An In atom (bonded to 5 O; to 6 O without the defect; 3.52 Å from the defect) at interstitial H (charge -1; as H on metal; nearest metals Ga at 1.8 Å, In at 1.9 Å, Ga at 2.7 Å, Zn at 3.0 Å and In at 3.1 Å) in non-crystalline InGaZnO₄ was studied in DFT-r2SCAN (remark: such values missed their lab check, which had only other elements; a learned potential made the glass; usually not the lowest form at this charge), where its ¹¹⁵In quadrupolar coupling constant C_Q equals 293 MHz and its quadrupolar asymmetry parameter ηQ equals 0.84.